First-principles data

DFT-PBE gives ordered Hg0.25Zn0.75S(010) surface (space group Cm, #8) (3.9 Å film) an EA of 3.69 eV. AM05 predicts that the (001) face of BiSeCl (bismuth selenochloride) (space group Pnma, #62) (15.0 Å film) has an EA of 4.15 eV. Measurements on ZrO2 (phase not stated) find an electron affinity of 2.4 eV. vdW-DF predicts that t-zirconia(100) surface (5.4 Å film) has an EA of 2.60 eV. DFT (LDA) predicts that the (11-20) surface of InGaAsSb (space group R3m) (4.3 Å film) has an EA of 3.93 eV.